Computed values

Crystal; Space group; System; Theory; Remark; Result
zircon-type LuVO4; -; +2% uniaxial strain along [110]; r2SCAN; -; mean transverse normal strain -0.789 %
RbHS; Cmcm; at 3 GPa, started as Cmcm; PBEsol; without LO-TO splitting; top zone-centre optical mode 2533 cm^-1
Sn4TeSeS6; R3m; -; HSE06; -; E_f -0.37 eV per atom
CdHgZn2Te2Se2; Cm; -; HSE06; -; theoretical energy band gap 0.98 eV